First-principles data

Task: estimate the r2SCAN+rVV10 result for hexagonal CsMgCl3 (#194).
Answer: volume 27.4 Å³/atom

Q: What does DFT (r2SCAN) give for LuMo6Se8 (R-3)?
A: The volume is 20.4 Å³/atom.